First-principles data

DFT (r2SCAN) run on ThScPd (Pnma) finished: Bader charge of Pd = -2.33 e
DFT (r2SCAN) run on ScZrPd (I4mm) finished: Bader charge of Pd = -1.64 e
DFT (r2SCAN) run on half-Heusler TiPdSn (F-43m) finished: Bader charge of Pd = -1.46 e